First-principles data

At the G0W0 from r2SCAN, before the exciton level, LaTh2SiN5 (I4/mcm) shows a calculated band gap by G0W0, before the exciton of 2.69 eV.